Simulation summary

second intermediate in the aqueous cleavage of the Si-O bond of Si(OH)3-OGe(OH)3 (a cluster model of SiGe's oxide) by HF2⁻, 3 further explicit waters, etchant at 1 mol/L, associative path; at this point: adduct by B3LYP-D4/C-PCM -> length of the Si–O bond to the leaving group 2.017 Å, interatomic distance between Si and F in the new bond 1.676 Å, entering group–reaction centre–leaving group bond angle 176 °
IGZO (P2/m), H-O pair (H_i–O_i), cation-ordered cell, M = 1 μB at charge +2, M = 0 μB at charge +1, metastable structure in charge state +1 by DFT-r2SCAN (remark: the pair isn't bound at some charges; one vibration describes it poorly; one charge would lose its carrier to a band; such values missed their lab check) -> effective harmonic phonon energy of the q = +2 potential energy curve in the +2/+1 configuration coordinate diagram 44 meV, Huang–Rhys S of the final charge state +1 after a vertical transition at the geometry of charge state +2 24, effective harmonic phonon energy of the q = +1 potential energy curve in the +2/+1 configuration coordinate diagram 46 meV, photoluminescence linewidth at 0 K for recombination of a conduction-band electron with the defect in charge state +2 0.40 eV
Ir growth on the Ir(211) surface by thermal ALD with CpIr(CO)2/O2/H2 cycles, doses: 10 Pa for 2 s then 100 Pa for 10 s then 100 Pa for 10 s, with 5 s purges by a mean-field microkinetic model on RPBE//rev-vdW-DF2 (worse than guessing on published processes) (remark: this model missed its lab check; every site acts as a step edge in the model; the precursor already loosens a ligand as it lands; the model has no sink for the precursor's carbon, so any that stays limits growth; etching; that may be false, as this functional puts deposition too far uphill; etching may be this functional's error) -> net Ir GPC at 200 °C -6.9 atoms/nm², net Ir GPC at 300 °C -4600 atoms/nm², net Ir GPC at 400 °C -23000 atoms/nm²
amorphous In-Ga oxide (In:Ga = 1:5), Ga atom (bonded to 5 O; 3.23 Å from the defect) at an O vacancy holding two H (charge +2; as one H on metal and a hydroxyl; the missing O was bonded to 1 In and 3 Ga; nearest metals Ga at 1.9 Å, Ga at 2.2 Å, Ga at 2.3 Å, In at 2.5 Å and Ga at 3.6 Å) by DFT-r2SCAN (remark: not checked against measurements; a learned potential made the glass; without the cell's charged background, about 0.2 eV higher per unit of positive charge; with the core hole its sign may differ) -> initial-state Ga 1s core-level shift (CLS) from the mean Ga binding energy in the defect-free film -0.33 eV, Ga 1s binding energy shift without final-state effects, relative to the same atom in the absence of the defect 0.10 eV